Simulation summary

* W₃Nb₂C₂N₃ [P6̄m2]: MACE-MPA-0 (machine-learned potential) wavenumber of the lowest-lying optical phonon at the Brillouin zone centre (negative if imaginary) 53.52 cm-1
* InSiCN [P3m1]: RPA@r2SCAN ΔHf -0.1 eV/atom